DFT results

formula & system & theory & remark & O-Ga bond length (min) [angstrom] & maximum O–Ga bond length [angstrom] & O–Ga bond length to the adsorbate [angstrom] \\
\hline
OH-covered β-Ga$_{2}$O$_{3}$(010) (terminal hydroxyl density 5.8 nm⁻², bridging hydroxyl density 5.8 nm⁻²) & surface O atom (bonded to 2 Ga, and to Ga of the adsorbate; 1.7 Å below the adsorbate-free surface's top heavy atom) beside the adsorbed product of the step O-H* + GaEt3 → O-GaEt2* + C2H6, coverage = 0.73/nm2 & r2SCAN+rVV10 & the product may have lower forms & 1.86 & 1.91 & 1.93 \\